Computed values

Task: estimate the Boltzmann equation in the hybrid HSE06, with N's mass set to 56 result for Hf₄CuN₂ (Cmcm) (temperature: 300, grain: 20, mass of: N, mass: 56.0) (remark: without scattering by electrons; metallic, and in good metals electrons carry most of the heat; the lattice part leaves out scattering by electrons, so may be too high).
Answer: lattice thermal conductivity along b at 300 K by the Boltzmann equation in HSE06, with one element's mass changed 9.77 W/(m K), lattice thermal conductivity along c at 300 K by the Boltzmann equation in HSE06, with one element's mass changed 10.69 W/(m K) and mean lattice thermal conductivity in grains of 20 nm at 300 K by the Boltzmann equation in HSE06, with one element's mass changed 3.51 W/(m K)

Task: estimate the Boltzmann equation in the hybrid HSE06, with H's mass set to 16 result for Gd₂H₄S (R3̄m) (temperature: 300, mass of: H, mass: 16.0) (remark: without scattering by spins).
Answer: lattice thermal conductivity along b at 300 K by the Boltzmann equation in HSE06, with one element's mass changed 6.23 W/(m K) and lattice thermal conductivity along c at 300 K by the Boltzmann equation in HSE06, with one element's mass changed 5.29 W/(m K)

Q: What does Boltzmann equation in the hybrid HSE06, with Pt's mass set to 51 give for PtVO4 (Cmmm) (temperature: 300, mass of: Pt, mass: 51.0) (remark: without scattering by spins)?
A: The lattice thermal conductivity along b at 300 K by the Boltzmann equation in HSE06, with one element's mass changed is 29.07 W/(m K) and the lattice thermal conductivity along c at 300 K by the Boltzmann equation in HSE06, with one element's mass changed is 66.83 W/(m K).

Q: What does Boltzmann equation in the hybrid HSE06, with Mg's mass set to 137.3 give for MgFeCrO4 (Imma) (temperature: 300, mass of: Mg, mass: 137.3) (remark: without scattering by spins)?
A: The lattice thermal conductivity along b at 300 K by the Boltzmann equation in HSE06, with one element's mass changed is 24.56 W/(m K) and the lattice thermal conductivity along c at 300 K by the Boltzmann equation in HSE06, with one element's mass changed is 22.33 W/(m K).

Task: estimate the Boltzmann equation in the hybrid HSE06, with Sr's mass set to 137.3 result for SrMgCrF7 (P21/c) (temperature: 300, mass of: Sr, mass: 137.3) (remark: without scattering by spins).
Answer: lattice thermal conductivity along b at 300 K by the Boltzmann equation in HSE06, with one element's mass changed 1.13 W/(m K) and lattice thermal conductivity along c at 300 K by the Boltzmann equation in HSE06, with one element's mass changed 1.37 W/(m K)

Q: What does Boltzmann equation in the hybrid HSE06, with Te's mass set to 79 give for CuCrTe₂ (R3m) (temperature: 300, mass of: Te, mass: 79.0) (remark: without scattering by electrons or spins, k-mesh untested; metallic, and in good metals electrons carry most of the heat; the lattice part leaves out scattering by electrons, so may be too high)?
A: The lattice thermal conductivity along b at 300 K by the Boltzmann equation in HSE06, with one element's mass changed is 3.82 W/(m K) and the lattice thermal conductivity along c at 300 K by the Boltzmann equation in HSE06, with one element's mass changed is 2.80 W/(m K).

Q: What does Boltzmann equation in the hybrid HSE06, with Nd's mass set to 60 give for Nd₂SnTe (I4₁/amd) (temperature: 300, mass of: Nd, mass: 60.0) (remark: without scattering by electrons; metallic, and in good metals electrons carry most of the heat; the lattice part leaves out scattering by electrons, so may be too high)?
A: The lattice thermal conductivity along b at 300 K by the Boltzmann equation in HSE06, with one element's mass changed is 20.92 W/(m K) and the lattice thermal conductivity along c at 300 K by the Boltzmann equation in HSE06, with one element's mass changed is 15.64 W/(m K).

Q: What does Boltzmann equation in the hybrid HSE06, with Mn's mass set to 200.6 give for defect chalcopyrite MnGa₂S₄ (temperature: 300, mass of: Mn, mass: 200.6) (remark: without scattering by spins)?
A: The lattice thermal conductivity along b at 300 K by the Boltzmann equation in HSE06, with one element's mass changed is 8.25 W/(m K) and the lattice thermal conductivity along c at 300 K by the Boltzmann equation in HSE06, with one element's mass changed is 7.97 W/(m K).